Computed values

According to r2SCAN+rVV10, As2O3 (P21) has a bulk modulus of 20 GPa. Measurements on As2O3 (amorphous) find a bulk modulus of 10.9 GPa.